Calculated properties

crystal	system	method	remark	energy of the solute at its most stable segregation site minus that at an interstitial site in bulk TiSi₂ [eV]
interstitial F at the coincidence interface of C54 TiSi2(001) with Si-terminated 3C-SiC(111)	one solute atom per 0.59 nm², matched at 3:7 surface cells, rotated by 10.7°, SiC strained by 1.6% and 1%, with a the shortest axis and c the longest	DFT-PBEsol	not checked against measurements; an idealized interface, with no sites tried inside the SiC	-1.83
C54 TiSi₂(001)/Ti-terminated TiN(111) coincidence interface containing interstitial C	one solute atom per 1.38 nm², matched at 7:19 surface cells, rotated by 4.2°, TiN strained by -3.1% and -3.6%, with a the shortest axis and c the longest	RPBE	not checked against measurements; an idealized interface, with no sites tried inside the TiN; the host has moments that may be an artifact; the interface was relaxed in a higher electronic state	-2.32
interstitial N at the (101) twin boundary in C54 TiSi2	one solute atom per 0.80 nm², with a the shortest axis and c the longest	DFT (r2SCAN)	not checked against measurements	-0.46
interstitial F at the coincidence interface of C54 TiSi2(001) with bcc Ta(110)	1.18 nm² of interface per impurity atom, 6:15 surface cell coincidence, in-plane misorientation 10.7°, Ta slab strained by 1.6% and 0.2%, a axis shortest and c axis longest	RPBE	not checked against measurements; an idealized interface, with no sites tried inside the Ta	-1.88